When the (010) surface of orthorhombic PtSi (Pnma) (5.4 Å film) is calculated with DFT-r2SCAN, the work function φ is 4.90 eV. When PtSi (Pnma) is measured, the work function is 5.4 eV (300 K). We ran DFT-PBEsol on Ni2CoSi6 (100) (I4/mmm) (3.8 Å film) and found that its work function φ is 4.71 eV. We ran DFT-PBEsol on the (11-20) surface of PdNi (R-3m) (9.4 Å film) and found that its work function φ is 4.46 eV. When theta-CuAl2 (100) (6.1 Å film) is calculated with DFT-r2SCAN, the work function φ is 4.69 eV.